{"formula": "Sb2O2ICl", "sg": "C2/m", "xc": "DFT-r2SCAN", "net magnetization [Bohr magnetons per atom]": 0.0}
{"formula": "cubic ordered MnSe0.75S0.25", "sg": "P-43m", "xc": "r²SCAN+rVV10", "volume per atom [A^3/atom]": 24}
{"formula": "CeZnAsN", "sg": "P4/nmm", "case": "temperature: 300", "xc": "Boltzmann equation in PET-OMat, on a structure that the potential relaxed and DFT didn't", "Tr(κ_L)/3 at 300 K (BTE, ML interatomic potential) [W/(m·K)]": 4.91, "MLIP-BTE lattice thermal conductivity κ_L in the best-conducting direction at 300 K [W/(m·K)]": 6.62, "lattice thermal conductivity along the least conductive direction at 300 K (BTE, machine-learned potential) [W/(m·K)]": 1.49, "ratio of κ_L along the most conductive direction to that along the least conductive at 300 K (Boltzmann transport, ML interatomic potential)": 4.44, "orientation-averaged phonon thermal conductivity at 300 K excluding phonon-isotope scattering (BTE with MLIP force constants) [W/(m·K)]": 4.93, "MLIP-BTE average phonon linewidth normalized by frequency at 300 K [%]": 2.4}
{"formula": "monoclinic BiIn3Li", "sg": "Cm", "xc": "r²SCAN+rVV10", "width of the spectral range with hyperbolic behavior [eV]": 0.00, "metric chroma (C*)": 1, "L* value": 89, "red–green coordinate a*": 1, "b*": 0.00, "minimum ħω_p over polarizations [eV]": 4.07}
{"formula": "orthorhombic AuBaTe3Y", "sg": "Cmcm", "xc": "DFT-r2SCAN", "formation energy from the elements [eV per atom]": -1.5}
{"formula": "orthorhombic AsO4Ru", "sg": "Cmmm", "xc": "DFT-r2SCAN", "volume per atom [A^3/atom]": 10}
{"formula": "rhombohedral BaO6Sb2Sr", "sg": "R3", "xc": "TASK", "calculated TASK band gap indirectness (E_dir − E_g) [eV]": 0.85}
{"formula": "tetragonal Os2ScSi2", "sg": "I4/mmm", "xc": "r²SCAN+rVV10", "highest zero-field quadrupole resonance frequency of scandium-45 [MHz]": 4.47}